DFT results

* C, boron at a substitutional site in a sheet, +2% in-plane biaxial strain, 3.12% B doping: HSE06 calculated energy gap between occupied and unoccupied states 0.000 eV
* ZrGeTe4 (space group Cmc21, #36), bismuth atom occupying a tellurium lattice site (site 1 of 4), 1/24 substitution: PBE+D3(BJ) calculated energy gap between occupied and unoccupied states 0.000 eV
* Ga4AlP3As2 (space group Cm), neutral P vacancy (next to 2 Al and 2 Ga), 30-atom cell: PBE (remark: doubtful: the moment doesn't fit the electron count, so bands are partly filled on this k-mesh) calculated energy gap between occupied and unoccupied states 0.000 eV
* ordered Sn0.125Si0.875 (space group R3, #146): GFN1-xTB (tight binding) calculated energy gap between occupied and unoccupied states 0.000 eV
* GaIn3Te2Se2 (space group P3m1, #156), germanium atom occupying an indium lattice site (next to 1 In and 3 Te), 1/12 substitution: LDA (remark: doubtful: the moment doesn't fit the electron count, so bands are partly filled on this k-mesh) calculated energy gap between occupied and unoccupied states 0.000 eV
* ordered Sn0.5Ge0.5O (space group P4/nmm, #129), neutral missing oxygen atom (next to 4 Sn), calculated in a cell of 32 atoms: HSE06@PBE calculated energy gap between occupied and unoccupied states 0.596 eV
* RuGe (space group Pm-3m, #221): HSE06 calculated energy gap between occupied and unoccupied states 0.000 eV
* cubic BiLi3, calcium atom occupying a lithium lattice site (next to 4 Bi and 4 Li), 1/24 substitution: LDA calculated energy gap between occupied and unoccupied states 0.000 eV